First-principles data

Crystal & Space group & Case & Functional & Remark & Result \\
\hline
Fe₂S₃ & C2/m, monoclinic & - & DFT (PBEsol) & - & cell volume per atom 14.5 Å3/atom \\
Sc₂Te₃ & Fddd, orthorhombic & strained +3.6% in shear between [100] and [001] & HSE06 hybrid DFT & - & calculated smallest valence-to-conduction band gap at the same k-point 0.687 eV; elastic strain energy 3.473 meV per atom; shear stress 1.024 GPa \\
Y2TaNbO8 & P2 & - & r2SCAN meta-GGA & - & cell volume per atom 12.3 Å3/atom \\
In₂GeS₄ & I4̄m2, tetragonal & - & r2SCAN meta-GGA & - & cell volume per atom 21.6 Å3/atom \\
SnZnO₂ & P2₁/m, monoclinic & - & rev-vdW-DF2 & doubtful & direction-averaged hole mass mh (harmonic mean) 1.252 mₑ \\
SnGe₃Se₃Te & Pm, monoclinic & - & DFT-LDA & - & direction-averaged hole mass mh (harmonic mean) 0.356 mₑ \\
CoCu3Al6 & P3m1 & -1.5% uniaxial strain along [1-100] & r2SCAN meta-GGA & - & average transverse strain 0.331 % \\
Ga₅N₂P₂As & Imm2, orthorhombic & ε = +2% along [010], all other strain components zero & GW (G₀W₀@r2SCAN) & - & calculated smallest valence-to-conduction band gap at the same k-point 1.321 eV \\
PtAu₃Cu₂Al₁₀ & Amm2, orthorhombic & - & EAM (force field) & doubtful: it relaxed to a cell whose proportions differ from the given one's by over 8%; without LO-TO splitting & highest optical phonon frequency at Γ 305 cm-1 \\
AgBC₄N₄ & P4̄3m, cubic & - & DFT (PBEsol) & - & electron effective mass 2.76 mₑ \\
Sc4ZrCd5 & P4/mmm & - & r2SCAN meta-GGA & - & calculated energy gap 0.00 eV \\
RuO₄ & C2/c, monoclinic & pressure: 1.5 GPa & LAK & - & strong optical absorption onset E_onset at 10 μm⁻¹ 2.999 eV; reflectivity at 589 nm 20.99 %; optical constant n at 589 nm 2.691; optical constant k at λ = 589 nm 0.000; optical constant n at 193 nm 1.905; optical constant k at λ = 193 nm 1.499 \\
Ba₂PtNiSe₆ & Fm3̄m, cubic & - & r2SCAN-L & - & calculated energy gap 0.00 eV \\
TiCoPtAl & F4̄3m, cubic & - & vdW-DF-cx & - & calculated energy gap 0.00 eV \\
HfZr₂NbO₈ & I4/mmm, tetragonal & - & r2SCAN meta-GGA & doubtful: a missing or small moment may come from starting with too little spin, or none & reflectivity at 589 nm 15.42 %; optical constant n at 589 nm 2.291; optical constant k at λ = 589 nm 0.055; optical constant n at 193 nm 2.858; optical constant k at λ = 193 nm 1.092 \\
CuAl6Sb2 & P-62m & - & SG4 & doubtful & near-Fermi-level density of states (DOS, window half-width ≈ 0.2 eV) 0.417 states/eV per atom \\